Computed values

Calculations on PbBi2MgTi2O9 (No. 1) with HSE yield a calculated energy gap of 3.45 eV.

With r²SCAN, we obtain for BaBi2O6 (P-31m) an atomic volume of 17.5 Å3/atom.

With r2SCAN+rVV10, we obtain for titanite-type CaGe2O5 (No. 15) a magnetic moment per atom of 0.00 Bohr magnetons per atom.

Calculations on LaMg2NbN4 (No. 152) with r²SCAN yield an atomic volume of 14.7 Å3/atom.

With r2SCAN+D4, we obtain for Li2Ag4Te3 (No. 164) a magnetic moment per atom of 0.00 Bohr magnetons per atom.

Calculations on the (101) surface of Li3InP2 (P42/nmc) with r²SCAN yield an ionization potential (IP) of 3.84 eV.

Calculations on NiPb2 (P42/mnm) with r²SCAN yield a ρ_calc of 10.77 g/cc, an energy relative to competing phases of 74 meV atom⁻¹, an atomization energy per atom of 3.36 eV atom⁻¹ and an electronic DOS g(EF) of 0.51 per eV per atom.

With r²SCAN, we obtain for the (1 0 2) facet of Rb3KLi2Fe2F12 (No. 129) an ionization potential (IP) of 5.57 eV.

Calculations on Cd2AuGaTe4 (No. 121) with HSE06+D3 yield an atomic volume of 30.9 Å3/atom.

With r²SCAN, we obtain for the (111) surface of Be2ZrGeN4 (I-42m) a specific surface energy of 1.93 J/m2.

With r²SCAN, we obtain for LiBe4 (No. 87) a bulk modulus of 82 GPa.

Calculations on Zn3AlSe4 (No. 215) with r²SCAN yield a spectral width of the transparent region above the lowest plasmon frequency of 1.05 eV, a spectral bandwidth of optical hyperbolicity of 0.00 eV, a chroma in the L*a*b* color space of 14, a lightness L* of 42, a redness (a*) of -6 and a CIELAB yellow-blue coordinate b* of -12.

Calculations on B2F4 (P21/c) with HSE06+D3 yield a magnetic moment per atom of 0.00 Bohr magnetons per atom.

With Boltzmann equation in PET-MAD, on a structure that the potential relaxed and DFT didn't, we obtain for Zn2W3O8 (No. 198) (temperature: 300, grain: 50) an average lattice thermal conductivity at 300 K from the Boltzmann transport equation with a machine-learned potential of 7.12 W/mK, a phonon thermal conductivity in the direction of highest conductivity at 300 K from Boltzmann transport calculations with an ML potential of 7.12 W/mK, a lowest directional lattice thermal conductivity at 300 K from the Boltzmann transport equation with a machine-learning interatomic potential of 7.12 W/mK, a max/min LTC anisotropy at 300 K (MLIP-BTE) of 1.00, an average lattice thermal conductivity without isotope scattering at 300 K from the Boltzmann transport equation with a machine-learned interatomic potential of 7.16 W/mK and an average fractional linewidth Γ/ω at T = 300 K from the phonon BTE with an ML potential of 1.17 %.

Calculations on the (01-12) facet of PbMo6O12 (No. 148) with r²SCAN yield a specific surface energy of 0.56 J/m2.

With r²SCAN, we obtain for the (1 1 4) facet of Sc3CoGa11 (No. 123) (without spin polarization) a specific surface energy of 1.07 J/m2.

With r2SCAN+U, we obtain for BaMn2VO4(AsO4) (No. 122) a magnetic moment per atom of 0.00 Bohr magnetons per atom.

Calculations on CaZnSbBr (No. 164) (temperature: 900, bands: hse06, carriers: electrons, doping: 19) with perturbation theory (r2SCAN) yield an ion-clamped dielectric constant passed to AMSET of 7.1.

Calculations on Li2BaS2 (No. 139) (temperature: 300) with r2SCAN+rVV10 yield a lattice thermal conductivity κL in the c direction at 300 K from the phonon BTE with the r2SCAN functional of 4.10 W/mK.

Calculations on the (1 0 0) facet of MgIrIn (No. 131) with r²SCAN yield a specific surface energy of 1.16 J/m2.

With Boltzmann equation in r2SCAN, with Ta's mass set to 92.9, we obtain for CaTa2O4 (No. 57) (temperature: 300, mass of: Ta, mass: 92.9) a wave-like tunneling fraction of the lattice thermal conductivity at 300 K from the Boltzmann transport equation in r2SCAN with the mass of one element altered of 1.29 %, a four-phonon contribution to the total scattering rate of heat-carrying phonons at 300 K with one element's mass modified (BTE, r2SCAN) of 2.9 %, a κ-weighted median phonon MFP at 300 K with mass substitution on one element (Boltzmann transport, r2SCAN meta-GGA) of 67.2 nm, a lattice thermal conductivity along the a axis at 300 K from the Boltzmann transport equation in r2SCAN with the atomic mass of one element changed of 37.19 W/mK, a r2SCAN lattice thermal conductivity κ_lat in the b direction at 300 K from the Boltzmann transport equation with one element's mass altered of 11.58 W/mK and a phonon thermal conductivity in the c direction at 300 K from the BTE with r2SCAN force constants and one element assigned a different mass of 33.40 W/mK.

Calculations on Ba4Zr2SnTeO12 (No. 146) with r²SCAN yield a calculated Kane energy parameter of the lowest vertical band-to-band transition of 1.58 eV.

With HSE, we obtain for VMoO5 (P4/nmm) a calculated energy gap of 3.31 eV. As measured, VMoO5 (P4/n) has an optical gap of 0.9 eV (direct allowed plot, lower of two edges, photoacoustic spectroscopy).

Calculations on ScMgRuB6 (No. 55) with HSE yield a calculated energy gap of 0.00 eV.